Calculated properties

crystal  case  functional  remark  energy barrier for migration along [2$\bar{1}$$\bar{1}$0] of the pair formed by Mn on a Ru site and a Ru vacancy [eV]  energy barrier for migration along [01$\bar{1}$0] of the pair formed by Mn on a Ru site and a Ru vacancy [eV]  Mn interstitial(cy) migration barrier along [2$\bar{1}$$\bar{1}$0] [eV]  Mn interstitial(cy) migration barrier along [01$\bar{1}$0] [eV]
Mn diffusion along the coincidence interface of Ru(0001) with β-Si3N4(0001)  matched at 25:3 surface cells, rotated by 30°, Si3N4 strained by 2.6% and 2.6%  RPBE  the same calculation in r2SCAN missed its lab check; an idealized interface  2.02  2.02  2.20  2.20